DFT results

Formula & Case & Functional & Remark & Result \\
\hline
clean, OH-free siloxane surface of α-quartz SiO$_2$(0001) & reaction SiH(NMe2)3 → SiH(NMe2)2* + NMe2* (dissociative adsorption), cell area 1.44 nm² & HSE06-D3(BJ)//r2SCAN+rVV10 & one edge is a state of the slab's back & computed band gap of the thin slab before the reaction step (surface states included) 7.71 eV; top of the slab's occupied states referenced to vacuum before the step -9.72 eV; E$_{LUMO}$ − E$_{vac}$ of the slab before reaction -2.01 eV; computed energy gap of the thin slab including surface states at the reaction's saddle point 4.39 eV \\
H-covered Ge(111) with one adatom bound to each topmost Ge & etch step (*Ge)GeF3 + HF(g) → *GeH + GeF4(g) (HF breaking the last Ge-Ge back bond), cell area 1.25 nm² & HSE06-D3(BJ)//r2SCAN+rVV10 & its k-points omit Γ, so the gap may be too wide & computed initial thin-slab band gap including surface states 1.82 eV; highest occupied orbital energy of the initial slab on the absolute vacuum scale -5.74 eV; vacuum-aligned LUMO level of the starting slab -3.93 eV; computed E$_{gap}$ (thin slab, incl. surface states, TS) 1.83 eV; computed electronic band gap of the thin slab model at the end of the step, including surface states, with any evolved gas removed 1.82 eV; vacuum-aligned highest occupied level of the product slab, free of gaseous products -4.87 eV \\
silicon (100) surface in the 2×1 reconstruction with one hydrogen atom at each end of every dimer & etch step (*Si)2SiBr2 → the surface without it + SiBr2(g) (SiBr2 leaving; once the site has reacted with 1 HBr), cell area 1.18 nm² & HSE06-D3(BJ)//r2SCAN+rVV10 & its k-points omit Γ, so the gap may be too wide & computed initial thin-slab band gap including surface states 2.16 eV; highest occupied orbital energy of the initial slab on the absolute vacuum scale -5.67 eV; vacuum-aligned LUMO level of the starting slab -3.51 eV; computed electronic band gap of the thin slab model at the end of the step, including surface states, with any evolved gas removed 1.39 eV; vacuum-aligned highest occupied level of the product slab, free of gaseous products -5.59 eV; lowest unoccupied eigenvalue of the reacted slab, referenced to the vacuum level, with no gas-phase products present -4.20 eV \\